First-principles data

Crystal  Space group  Functional  Remark  Enthalpy of mixing ΔH_mix from the P-6m2 end members WC and NbC [meV atom⁻¹]
Nb3WC4  Fmm2  HSE12  doubtful: it includes the strain energy of another functional's geometry  12.99